Calculated properties

Task: estimate the harmonic transition-state theory on rev-vdW-DF2 result for the reaction Ru(CO)4* → Ru(CO)3* + CO* on Ru(0001) (remark: this method missed its lab check on barriers; a ligand is bound by another atom than usual; it probably has a faster way to split; an earlier saddle may be higher).
Answer: base-10 logarithm of the forward reaction rate constant in s⁻¹ at 200 °C 11.0, base-10 logarithm of the forward reaction rate constant in s⁻¹ at 300 °C 11.5, base-10 logarithm of the forward reaction rate constant in s⁻¹ at 400 °C 11.9 and 300 °C reverse rate constant per site at unit coverages, log10(k/s⁻¹) 6.6